Simulation summary

crystal; space group; theory; calculated band gap [eV]
bismuth orthoarsenate; I41/a, tetragonal; HSE06@PBE; 3.97